First-principles data

| compound | space group | case | theory | remark | result |
|---|---|---|---|---|---|
| La6SnPbO4 | #65 | - | MS-B86bl | doubtful: it includes the strain energy of another functional's geometry | energy of mixing from La3SnO2 and La3PbO2 in the I4/mmm structure 0.254 meV/atom |
| ZrAgSn | #186 | - | HSE06 | - | density of states within about 0.2 eV of the Fermi level 0.365 states/eV per atom |
| CoRuAu2 | I-4m2 | - | r2SCAN | without LO-TO splitting | highest zone-center phonon frequency 187 cm-1 |
| HfNb2O7 | Pa-3 | - | r2SCAN | without LO-TO splitting | highest zone-center phonon frequency 998 cm-1 |
| La2CuSi | #225 | - | MS0 | - | volume 24.7 Å³/atom |
| AuIn2AsTe2 | #119 | - | BEEF-vdW | - | volume 33.7 Å³/atom |
| InB4As2P3 | #160 | - | r2SCAN | - | lowest optical phonon at the zone centre (negative if imaginary) 26.84 cm⁻¹ |
| ScTiB4 | #191 | periodic 2/2 multilayer | PBEsol | - | resistivity from phonons at 300 K (in the basal plane) 8.798 μΩ cm; resistivity from phonons at 300 K (along c) 16.79 μΩ cm; electron-phonon coupling constant λ 0.246; electrons' mean free path at 300 K 15.91 nm |